[r²SCAN+rVV10] Bi4P3Te [Pm]: formation energy = 0.07 eV per atom
[r²SCAN] ordered Hf0.875Zr0.125O2 [I-4m2]: formation energy = -3.75 eV per atom
[r²SCAN+rVV10] Be2ZnTe3 [Cc]: formation energy = -0.48 eV per atom
[r²SCAN] Mo54O [P-4m2], no spin: formation energy = 0.00 eV per atom
[r²SCAN] Nd2GeO5 [P21/c]: formation energy = -3.07 eV per atom
[r²SCAN] Fe15VP64 [C2]: formation energy = -0.32 eV per atom
[HSE] Sn2In2O7 [Fd-3m]: formation energy = -1.55 eV per atom
[r²SCANh] Al24InSc7N32 [Cmm2]: formation energy = -1.53 eV per atom